First-principles data

According to DFT-HSE06, Cu2MgCl4 (Aem2) (at 1 GPa) has a calculated minimum direct band gap of 2.981 eV. At the DFT-HSE06 level, Na2AgTlF6 (R3) (at 5 GPa) shows a calculated minimum direct band gap of 2.837 eV. At the DD-r2SCANH level, SiF4 (C2/c) (+2% biaxial strain in the (001) plane, other dimensions held) shows a calculated minimum direct band gap of 15.57 eV. According to DFT-PBEsol, HfTiFe3Sb2 (R3m) has a calculated minimum direct band gap of 0.788 eV. According to PBEsol0, InAlSe2 (I-42d) (at 0.5 GPa) has a calculated minimum direct band gap of 2.834 eV. According to DFT-HSE06, MgSc2SiN4 (I-42m) (on the lattice of MgGa2SiN4) has a calculated minimum direct band gap of 4.216 eV. According to DFT-HSE06, BiScO3 (Pcca) has a calculated minimum direct band gap of 3.467 eV. At the DFT-HSE06 level, Cs4Ca2Cl4IBr3 (Amm2) (+1% uniaxial strain along [010]) shows a calculated minimum direct band gap of 5.442 eV, a strain energy of 0.278 meV per atom and a uniaxial stress (+ tensile, − compressive) of 0.259 GPa. According to DFT-HSE06, PdGa2F8 (C2/m) (at 2 GPa) has a calculated minimum direct band gap of 2.839 eV. At the r2SCANh level, C6H6Se6 (P2_1/c) shows a calculated minimum direct band gap of 2.835 eV. At the vdW-DF-C09 level, Cd2Pb2SSe3 (P3m1) shows a calculated minimum direct band gap of 1.531 eV. According to DFT-HSE06, InTaO4 (Cmcm) has a calculated minimum direct band gap of 5.023 eV, a Voigt–Reuss–Hill shear modulus of 38.59 GPa, a Young's modulus (Voigt–Reuss–Hill average) of 99.16 GPa, a Hill-averaged Poisson ratio of 0.285, a vL (polycrystal) of 4.389 km/s and a speed of sound (shear waves, polycrystal) of 2.408 km/s. At the DFT-PBEsol level, K2I3BrF2 (I4mm) shows a calculated minimum direct band gap of 0.863 eV. According to GW (G0W0 from HSE06), CaSnC2O6 (R-3) (+3% biaxial strain in the (0001) plane, other dimensions held) has a calculated minimum direct band gap of 6.154 eV. At the CAM-B3LYP level, LiTaS3 (Pnma) shows a calculated minimum direct band gap of 4.118 eV. According to QSGW, COS (R3m) (at 0.5 GPa) has a calculated minimum direct band gap of 9.509 eV. At the PBE0 level, In8As7Sb (R3) (+3% uniaxial strain along [11-20]) shows a calculated minimum direct band gap of 0.810 eV. According to HSE06@PBE, Ga2AlAs3 (I-4m2) (-2.4% biaxial strain in the (001) plane) has a calculated minimum direct band gap of 1.792 eV. According to r2SCAN+D3(BJ), WMoSSe3 (Pm) (+1.6% uniaxial strain along [010], other dimensions held) has a calculated minimum direct band gap of 1.404 eV. According to DFT-r2SCAN, Ba2YBiO2Te3 (Cm) has a calculated minimum direct band gap of 2.379 eV. According to DFT-PBEsol, AlGaN2 (P3m1) (at 3 GPa) has a calculated minimum direct band gap of 2.947 eV. At the B1WC level, C14H16Cl2N2O6 (P-1) (at 4 GPa) shows a calculated minimum direct band gap of 2.458 eV. At the DFT-PBEsol level, CaRhO6Br (P312) (+2.4% biaxial strain in the (0001) plane, other dimensions held) shows a calculated minimum direct band gap of 0.422 eV. According to DFT-HSE06, Pb5SSe4 (Immm) has a calculated minimum direct band gap of 0.787 eV.